Computed values

We ran HSE06 on K2HgGeTe4 [I-42m, no. 121] and found that its computed band gap is 1.02 eV.